First-principles data

formula, symmetry, case, theory, remark, result
LaAlO3 in the amorphous state, -, "reaction La-O + NH3 → La-NH2 + H-O of one molecule with one La-O bond, at one 2.33 Å bond picked as typical, with the attacked La bonded to 7 O, and the leaving O to 1 Al and 2 La at angles of 98° and 131° to the bond, before the molecule comes", r2SCAN+rVV10, a learned potential made the glass, attacked-La Bader charge 2.15 e; net Bader charge on the departing O -1.52 e
isolated system of one neutral helium atom and one neutral beryllium atom, -, "lowest electronic state found, classical scattering by the repulsive part of the potential, by centre-of-mass energy", scalar-relativistic Hartree-Fock, not checked against measurements, diffusion cross section at 100 eV 0.549 Å²; diffusion cross section at 300 eV 0.189 Å²; diffusion cross section at 1000 eV 0.0423 Å²
the gas-phase reaction GeCl3(NiPr2) → GeHCl3 + iPrN=CMe2, -, -, PBE0-D3(BJ), not checked against measurements, Δ‡H at 298 K (one step) 250.2 kJ mol⁻¹; molar entropy of activation for one step at 298 K and 1 bar -8 J/(mol K)
monoclinic gallium oxide, -, "aluminum–oxygen complex (Al_Ga–O_i), charge +1, spin 1/2, on the Ga site with 6 O at a mean 2.00 Å, about C1 symmetry, nucleus: Al with 6 O at 1.84 to 1.98 Å, part of the defect, 1.91 Å from the atom with the most spin", DFT-HSE06, -, quadrupole coupling constant CQ(²⁷Al) -2.33 MHz; nuclear quadrupole coupling asymmetry η 0.46; ∫(ρ↑ − ρ↓) dV over the atom's Voronoi cell 0.000 electrons; integrated s spin density inside the atomic PAW sphere -0.001 electrons; p contribution to the site's PAW-sphere spin magnetisation -0.001 electrons
interstitial oxygen in a monoclinic HfO2(010) stack between Mo(110) electrodes, -, "3.4 Å inside the electrode from interface 1, 9.4×10¹³ per cm²", DFT-r2SCAN, one site in one model; only its sign was checked against measurements, "change in electron barrier height, ΔΦB,n (positive = higher EWF) 0.01 eV"
α-quartz SiO2(0001) with 9.7 geminal silanols per nm², -, "etch step (*O)SiF3 + CF2(g) → SiF3-CF2-*O (CF2 inserting into the Si-O back bond; once the site has reacted with 1 HF), 1.44 nm² cell", rev-vdW-DF2//r2SCAN+rVV10, r2SCAN+rVV10 missed its lab check on barriers; a higher saddle may lie on the way, "activation energy Ea, referenced to the adsorbed state 1.44 eV; transition state energy with respect to the separated reactants 1.09 eV; Ea,rev 1.68 eV"
silicon carbide, #186, "4H polytype, in tension along [2-1-10], other stresses relaxed", DFT-PBEsol, -, true stress at 30% elongation 55.8 GPa; true stress at 32.5% elongation 55.4 GPa
reaction W((CH3)3CN)2(N(CH3)2)2(g) + Si2H6(g) → WSi2(s) + 2 CH3C(CH2)CH3(g) + 2 CH3NCH2(g) + 2 H2(g) + 2 NH3(g), -, -, rev-vdW-DF2, "this method missed its lab check, putting depositions too far uphill", "electronic energy change of the reaction, ΔE 1.23 eV; Gibbs reaction energy at 200 °C, all gases at 1 bar each -3.06 eV; Gibbs reaction energy at 300 °C, all gases at 1 bar each -3.89 eV; Gibbs reaction energy at 400 °C, all gases at 1 bar each -4.73 eV"
O-enriched TiN(001)/monoclinic ZrO2(010)/TiN(001) heterostructure (O excess of 5.5 nm⁻²), -, "interstitial O (2.4 Å into the electrode from the electrode's outer plane; nearest its centre are O at 0.0 Å, Ti at 2.1 Å and Ti at 2.2 Å) in a stack", PBEsol on r2SCAN geometries, atoms' shifts narrowly missed their lab check; one small model of the interface; includes a wider rearrangement of the stack; atoms move off their sites, "Ti 2p ΔBE due to the defect (initial state, single atom, r = 2.1 Å from the defect centre) 0.11 eV; defect-induced Ti 2p BE shift without final-state effects (mean of 4 atoms 2.2 Å from the defect center) 0.10 eV; N 1s ΔBE due to the defect (initial state, single atom, r = 2.7 Å from the defect centre) 0.11 eV; defect-induced ΔEB(N 1s) (initial state, averaged over 3 atoms 2.9 Å from the defect center, lower of 2 distinct values there) -0.06 eV; initial-state contribution to the defect-induced N 1s binding-energy shift ΔEB, averaged over 2 atoms 2.9 Å from the defect center (algebraically higher of 2 distinct shifts at that distance) 0.01 eV; defect-induced initial-state N 1s binding-energy shift for one atom 3.0 Å from the defect center (lower-valued of 2 site types at that distance) -0.12 eV"
aluminum, #225, "free-standing 2.99 nm thick (100) film, 15 atomic layers", PBEsol on rescaled r2SCAN geometries, this method missed its lab check on elements' work functions, work function 4.31 eV
the gas-phase ligand exchange SiH3N(CH3)2 + AlH(CH3)2 → SiH4 + Al(N(CH3)2)(CH3)2, -, -, PW6B95-D3(BJ)//ωB97X-D3(BJ), not checked against measurements, H(TS) − H(separated reactants) at 298 K on the singlet (S = 0) surface -51.7 kJ mol⁻¹
Si(100)-(2×1):H (one H on each dimer atom) with 1.7 H per nm² replaced by Cl, -, "removal of one surface atom as SiCl(g), 1.18 nm² cell", r2SCAN+rVV10, not checked against measurements; an upper bound, "removal energy of the most easily removed site found, with surface species providing any ligands 6.25 eV"
cleavage of the GeBr2–F bond in gas-phase GeFBr2, -, -, B2GP-PLYP-D3(BJ)//ωB97X-D3(BJ), not checked against measurements, BDE at 0 K 3.25 eV
clean molybdenum (110) surface, -, "reaction Hthd → C11H19O2* + H* (by C-H scission; Hthd = 2,2,6,6-tetramethyl-3,5-heptanedione (enol)), 1.54 nm² cell", r2SCAN+rVV10, this method missed its lab check on barriers, activation energy Ea referenced to the adsorbed state 0.72 eV; ETS relative to the separated reactants -2.43 eV
Zn-doped wurtzite BeO with Zn on 33.3% of cation sites, -, "stress-free, one quasi-random Be32Zn16O48 cell", DFT-r2SCAN, not checked against measurements, longitudinal sound velocity v33^D 8.96 km/s
O segregated to the coincidence interface between W(001) and TiN(001), -, "one solute atom per 0.80 nm², matched at 8:9 surface cells, rotated by 45°, TiN strained by -0.2% and -0.2%", DFT-r2SCAN, "this method missed its lab check; an idealized interface, with no sites tried inside the TiN", "Δ(2γ_int) per solute atom in the Rice-Wang model, solute on the TiN fracture surface (negative = embrittling) -0.04 eV; shift in the work of separation per unit interface area due to segregation, for cleavage leaving the solute on TiN -0.01 J/m^2"